formula & symmetry & system & method & cleavage energy [J m-2] \\
\hline
In5Ga3Te2Se6 & Cm & sheet, 1 layer & HSE06+D3 & 0.18 \\
BiSb$_3$Se$_4$Te$_2$ & Cm, No. 8 & atomically thin sheet, 2 layers thick & PET-OMat-S+D3(BJ) (machine-learned potential) & 0.38 \\
HfSTe & P2/m, No. 10 & atomically thin sheet, layer number N = 1 & rVV10 & 0.40 \\
CdAt2 & R-3m & sheet, 1 layer & rVV10 & 0.29 \\